Q: What does one-shot HSE06 on r2SCAN+rVV10 orbitals and geometries give for an unsupported (100) nanosheet comprising 6 cationic layers of m-Hf0.5Zr0.5O2 (P21/c) (alternating Hf/Zr planes, under +1.5% in-plane biaxial strain, no adsorbates) (remark: this method missed its lab check; the k-mesh can miss a band edge)?
A: The ionization energy from the bulk VBM averaged over both surfaces is 8.62 eV.

Q: What does r2SCAN+rVV10 give for a slab model of the tetragonal ZrO2 (001) surface (P42/nmc, free-standing, 6 cation layers) (both surfaces with 1 × (2 Cl in place of one O) per 26 Å² cell each, indexed to a 3.6 Å × 3.6 Å × 5.2 Å cell) (remark: not checked against measurements; it may have no barrier to the lower form; only metastable; the k-mesh can miss a band edge)?
A: The E_vac − E_VBM averaged over both surfaces is 8.11 eV, the χ (mean of both faces) is 4.70 eV and the calculated band gap Eg (counting any surface states) is 3.42 eV.

Task: estimate the one-shot HSE06 on r2SCAN+rVV10 orbitals and geometries result for an unsupported (001) nanosheet comprising 6 cationic layers of m-HfO2 (P21/c) (with 2 NH in place of 2 O per face in a 26 Å² surface unit cell) (remark: not checked against measurements; sensitive to the arrangement of H; the k-mesh can miss a band edge).
Answer: E_vac − E_VBM averaged over both surfaces 6.11 eV, χ (mean of both faces) 1.55 eV and calculated band gap Eg (counting any surface states) 4.56 eV

Task: estimate the one-shot HSE06 on r2SCAN+rVV10 orbitals and geometries result for a (110)-cut slab of B1-MgO (Fm-3m) with 10 cationic layers and vacuum on both sides (2×2 surface unit cell, area 50 Å², H2O adsorbed on both sides, 7 on each) (remark: this method missed its lab check; some molecules are loosely bound and turn easily; sensitive to the arrangement of H; the k-mesh can miss a band edge).
Answer: ionization energy from the bulk VBM averaged over both surfaces 7.91 eV